First-principles data

1. C2 In1 Sb1 Sc4 (P6̄m2, hexagonal): r2SCAN average atomic basin volume of scandium from Bader analysis 10.9 Å³, average atomic basin volume of indium from Bader analysis 34.1 Å³, average atomic basin volume of carbon from Bader analysis 18.3 Å³, average atomic basin volume of antimony from Bader analysis 31.8 Å³
2. Ba2 Ga1 In1 O5 (Imma, orthorhombic): r²SCAN + spin-orbit coupling valence-band spin splitting Δv 0.00 meV, valence-band spin-splitting coefficient α 0.00 eV Å, conduction-band spin splitting Δc 0.00 meV, conduction-band spin-splitting coefficient α 0.00 eV Å
3. CsRb2CrCl8 (P2/m): r²SCAN+U+rVV10 cell volume per atom 28 Å³ per atom
4. BiGaAl2O6 (C2/c): r2SCAN band-gap shift per unit pressure 14.3 meV/GPa, calculated hydrostatic deformation potential of the gap (dE_g/dlnV) -1.82 eV, modulus of hydrostatic compression 127 GPa